rev-vdW-DF2 gives SiH4 adsorbed on Si-terminated PtSi(011) (axes b < a < c) precovered with 3.8 CH2CHCH2 per nm² (A = 1.58 nm²) (remark: this method missed its lab check on clean surfaces) a surface binding energy of the adsorbate, E_b (negative if bound) of -0.27 eV and a ΔΔE_ads vs. clean surface (positive = weaker binding) of -0.06 eV.
rev-vdW-DF2//r²SCAN+rVV10 gives ZrCl4 adsorbed on Si(111), with one F on each top Si atom (coverage 0.87 per nm², intact) (remark: not checked against measurements; an idealized termination; at best metastable, as a reacted form is lower in r2SCAN+rVV10) an adsorption energy, negative when adsorption is favourable of -0.29 eV.
r²SCAN+rVV10//rev-vdW-DF2 gives HCOOH/Ru(10-15) precovered with tmm at a density of 2.2 nm⁻² (1.35 nm² cell, tmm: trimethylenemethane) (remark: the same calculation in rev-vdW-DF2 missed its lab check on clean surfaces; the layer rearranges into a lower form than its reference; an adsorbed state may be short-lived; the search may have missed a lower arrangement of the layer) a surface binding energy of the adsorbate, E_b (negative if bound) of -1.53 eV and a ΔΔE_ads vs. clean surface (positive = weaker binding) of 0.07 eV.
ωB97M-V//r²SCAN+rVV10 gives F2 adsorbed on chlorinated rutile TiO2(110) with 2.6 terminal and 2.6 bridging Cl per nm² (molecular adsorption, coverage 0.87 nm⁻²) (remark: not checked against measurements; depends on the slab's thickness; at best metastable, as a reacted form is lower in r2SCAN+rVV10) an adsorption energy, negative when adsorption is favourable of -0.13 eV.
RPBE//rev-vdW-DF2 gives NO adsorbed on PF3-precovered Mo(110) with 3.6 PF3 per nm² (A = 1.12 nm²) (remark: the same calculation in rev-vdW-DF2 missed its lab check on clean surfaces) a surface binding energy of the adsorbate, E_b (negative if bound) of -3.09 eV and a ΔΔE_ads vs. clean surface (positive = weaker binding) of -0.12 eV.